Simulation summary

Calculations on an O atom (bonded to 1 H at 1.00 Å, 1 Ga at 1.87 Å and 1 Zn at 1.97 Å; bonded to the added H; 2.5 Å into the amorphous In3GaZn2O8 from the interface) at an O vacancy with added 2 H (charge +4; 0.3 Å into the amorphous In3GaZn2O8 from the interface) in a stack of a-Al2O3/a-In3GaZn2O8 stack with r2SCAN ΔSCF on HSE06 geometries (remark: atoms' shifts narrowly missed their lab check; one small model of the interface; includes a wider rearrangement of the stack; the passivant doesn't stay bonded at the defect; a lower structure may be missing) yield a defect-induced shift in the O 1s binding energy of the same atom of 1.99 eV.